| Crystal | Symmetry | Case | Theory | Remark | Result |
|---|---|---|---|---|---|
| tetragonal B2NbO8Ta | I-4m2, #119 | 1 + 1 superlattice | RPBE | doubtful: it includes the strain energy of another functional's geometry | E_f -2.42 eV/atom |
| SnSeTe | - | sheet, two layers, turned 180°, Te over Te | PBE+D3(BJ) | doubtful | E_vac − E_F 5.34 eV |
| tetragonal Cs2Na2STe | P4mm, #99 | 1 + 1 superlattice | PBE+D3(BJ) | - | hole eff. mass (directional harmonic avg.) 1.060 m0; VRH shear modulus G 9.76 GPa; polycrystalline Young's modulus (Hill) 25.06 GPa; maximum zone-centre phonon frequency ω_max of the modelled cell 198.8 cm-1; Poisson's ratio (Hill) 0.285; polycrystalline longitudinal elastic wave velocity v_l 2.909 km/s |
| trigonal NbS2Se2Ta | P3m1, #156 | 2 + 2 superlattice | PBE+D3(BJ) | doubtful | DOS within ~0.4 eV of E_F 0.668 states/eV per atom |